| compound | symmetry | case | theory | result |
|---|---|---|---|---|
| HfZrN | Cmmm | at 8 GPa | DFT (LDA) | density of states at the Fermi level 0.483 states/eV per atom |
| RhSn | P63/mmc | on the lattice of PtSn | DFT (r2SCAN) | density of states at the Fermi level 0.442 states/eV per atom; mean Fermi velocity 6.985 10⁵ m/s |
| AsCo3Mn3PSb | No. 174 | - | DFT (PBE) | density of states at the Fermi level 0.559 states/eV per atom; spin polarisation near the Fermi level -58.96 %; largest spin moment on one atom 2.911 μB |
| Cl4CrCs2 | No. 139 | under biaxial strain of +2% in the (001) plane, other dimensions fixed | DFT (PBEsol) | density of states at the Fermi level 0.115 states/eV per atom; spin polarisation near the Fermi level 100 %; largest spin moment on one atom 3.638 μB; energy relative to the unstrained cell 3.375 meV/atom; mean in-plane stress, positive in tension 1.003 GPa |